compound & space group & functional & result \\
\hline
beta-quartz germanium dioxide & - & r2SCAN + SOC & valence-band spin-splitting energy 0.00 meV; conduction-band spin splitting 0.00 meV \\
NaBiW2O8 & I-4 & r2SCAN + SOC & valence-band spin-splitting energy 53 meV; conduction-band spin splitting 240 meV \\
Au3SbS3 & R3c & r2SCAN + SOC & valence-band spin-splitting energy 6 meV; VB spin-splitting coefficient α 0.18 eV Å; conduction-band spin splitting 49 meV \\
monoclinic aluminum monosulfide & C2/m & r2SCAN + SOC & valence-band spin-splitting energy 0.00 meV; VB spin-splitting coefficient α 0.00 eV Å; conduction-band spin splitting 0.00 meV; conduction band spin splitting parameter α$_{c}$ 0.00 eV Å \\
orthorhombic ordered Rb$_{0.5}$Li$_{0.5}$AcO$_{2}$ & Cmcm & r2SCAN + SOC & valence-band spin-splitting energy 0.00 meV; VB spin-splitting coefficient α 0.00 eV Å; conduction-band spin splitting 0.00 meV; conduction band spin splitting parameter α$_{c}$ 0.00 eV Å \\
Rb2SrCl4 & Pbam & r2SCAN + SOC & valence-band spin-splitting energy 0.00 meV; VB spin-splitting coefficient α 0.00 eV Å; conduction-band spin splitting 0.00 meV; conduction band spin splitting parameter α$_{c}$ 0.00 eV Å \\
monoclinic AgCuBr$_{2}$ & Cm & r2SCAN + SOC & valence-band spin-splitting energy 0.00 meV; VB spin-splitting coefficient α 0.12 eV Å; conduction-band spin splitting 0.00 meV; conduction band spin splitting parameter α$_{c}$ 0.05 eV Å \\
triclinic Al(NO$_{3}$)(SeO$_{4}$)·7H$_{2}$O & P-1 & r2SCAN + SOC & valence-band spin-splitting energy 0.00 meV; VB spin-splitting coefficient α 0.00 eV Å; conduction-band spin splitting 0.00 meV; conduction band spin splitting parameter α$_{c}$ 0.00 eV Å \\